Simulation summary

HSE run on AgAuIn2 intermetallic [P-3m1, no. 164] finished: softest optical mode frequency at q = 0 (negative if unstable) = 75.61 cm^-1
GFN1-xTB (tight binding) run on Ga4BAs5 [I-4m2, no. 119], +1% strain applied along the [100] axis (remark: without LO-TO splitting) finished: highest-frequency Γ mode without LO–TO splitting = 510 cm^-1
PET-OMat-S (machine-learned potential) run on TaIrGa5 intermetallic [P4/mmm, no. 123] finished: softest optical mode frequency at q = 0 (negative if unstable) = 11.71 cm^-1
PET-OMat-S (machine-learned potential) run on thortveitite-type Sc2Si2O7, +1.5% biaxial strain parallel to (100) finished: strain energy E_s = 3.959 meV per atom, mean in-plane stress σ_∥ (positive = tensile) = 3.570 GPa